LAK on r2SCAN geometries gives a Ga atom (bonded to 5 O; 3.11 Å from the defect) at interstitial H (charge -1; as H on metal; nearest metals Zn at 1.7 Å, In at 2.0 Å, Ga at 2.4 Å, Zn at 3.0 Å and Ga at 3.1 Å) in a-InGaZnO₄ (cooling rate 3 K/ps) (remark: such values missed their lab check; a learned potential made the glass; usually not the lowest form at this charge) a ⁷¹Ga NMR quadrupolar coupling parameter C_Q of 13.6 MHz.
r2SCAN on r2SCAN+rVV10 geometries gives reacted SiHCl3 (split into Cl3Si (on O) and H (on Si)) on surface of dried amorphous SiO₂, with exposed Si atoms under strain and 1.4 free OH per square nanometre (coverage 0.69 per nm²) (remark: one small patch, and a learned potential made the glass; the surface is metastable, as it has a lower form; other products may be lower) a vacuum-level shift upon adsorption (vs. the adsorbate-free surface) of 0.13 eV.